| Compound | Case | Theory | Remark | Result |
|---|---|---|---|---|
| amorphous HfO2 with 6.7 OH per nm² | reaction O-[C3H9Si]* + ZnEt2 → O-ZnEt* + [C3H9Si]Et (ZnEt2 = diethylzinc) at a full inhibitor layer of (dimethylamino)trimethylsilane (bound by SiMe3(NMe2) + H* → SiC3H9* + C2H7N; 2.5 per nm²), less one molecule per cell,, 1.19 nm² cell, gas at 10 Pa | transition-state theory on ωB97M-V//r²SCAN+rVV10 | not checked against measurements; one patch of a glass that a learned potential made; with estimated vibrations | log10 of the rate constant of the reaction from the adsorbed state in s⁻¹ (250 °C) -7.7 |
| clean TiN (100) facet | reaction [C6H5S]* + Mo(CO)6 → [C6H5S]Mo(CO)5* + CO at a full inhibitor layer of benzenethiol (bound by PhSH → C6H5S* + ½ H2; 2.8 per nm²), cell footprint 1.78 nm², gas pressure set to 10 Pa | transition-state theory on rev-vdW-DF2//r²SCAN+rVV10 | not checked against measurements; an unconfirmed saddle; its electronic state is in doubt; the separated products may be too high; with estimated vibrations | log10 of the net rate per site in s⁻¹, ignoring competing reactions (150 °C) -11.8; log10 of the net rate per site in s⁻¹, ignoring competing reactions (250 °C) -9.9; log10 of the net rate per site in s⁻¹, ignoring competing reactions (350 °C) -8.6 |
| clean (110) surface of tungsten | H2O adsorbed on a full inhibitor layer of HCOOH (bound by HCOOH → CHO2* + ½ H2; 7.4 per nm²), in-plane cell area 1.48 nm² | transition-state theory on r²SCAN+rVV10 | this method missed its lab check on layers' densities and losses | Arrhenius activation energy of molecular desorption (250 °C) 0.52 eV; log10 of the prefactor of molecular desorption in s⁻¹ (250 °C) 15.6; log10 of the rate constant of molecular desorption in s⁻¹ (150 °C) 9.4; log10 of the rate constant of molecular desorption in s⁻¹ (250 °C) 10.6; log10 of the rate constant of molecular desorption in s⁻¹ (350 °C) 11.4; log10 of the rate constant of molecular desorption in s⁻¹ (450 °C) 11.9 |